Within the study of a defect (r2SCAN+rVV10, along one configuration coordinate), Cu on Cd's site in Cd4Se3S in Pmn21 is found to have a full width at half maximum of the defect emission at 300 K of 0.24 eV and a Huang-Rhys factor of the defect of 11.0.

A Co-on-Sn substitution in As4 In2 Mg1 Sn1 in I-42m, tetragonal was studied in the study of a defect (r2SCAN+rVV10, along one configuration coordinate), where its full width at half maximum of the defect emission at 300 K equals 0.20 eV and its Huang-Rhys factor of the defect equals 6.2.

Within the study of a defect (r2SCAN, along one configuration coordinate), a Sr-on-Zr substitution in O8 Ti1 Zr3 in I-42m, tetragonal is found to have a full width at half maximum of the defect emission at 300 K of 0.66 eV and a Huang-Rhys factor of the defect of 23.5.

Within the study of a defect (r2SCAN, along one configuration coordinate), Sc on P's site in MgP2 in Pna21 is found to have a full width at half maximum of the defect emission at 300 K of 0.41 eV and a Huang-Rhys factor of the defect of 43.4.

A Cu-on-Sn substitution in Ge1 Mg2 P4 Sn1 in I-4, tetragonal was studied in the study of a defect (r2SCAN, along one configuration coordinate), where its full width at half maximum of the defect emission at 300 K equals 0.23 eV and its Huang-Rhys factor of the defect equals 5.5.

Within the study of a defect (r2SCAN, along one configuration coordinate), P on Se's site in beta-Ga2Se3 in Cc is found to have a full width at half maximum of the defect emission at 300 K of 0.36 eV and a Huang-Rhys factor of the defect of 21.0.

Cr on Pt's site in α-PtO2 in P-3m1 was studied in the study of a defect (r2SCAN+rVV10, along one configuration coordinate), where its full width at half maximum of the defect emission at 300 K equals 0.28 eV and its Huang-Rhys factor of the defect equals 2.5.

A N-on-S substitution in Hg1 Mg3 S4 in P-43m, cubic was studied in the study of a defect (r2SCAN, along one configuration coordinate), where its full width at half maximum of the defect emission at 300 K equals 0.47 eV and its Huang-Rhys factor of the defect equals 18.3.